Computed values

Task: estimate the HSE03 result for H12 Pb1 Sn1 Sr2 (space group R-3, No. 148).
Answer: theoretical band gap 0.76 eV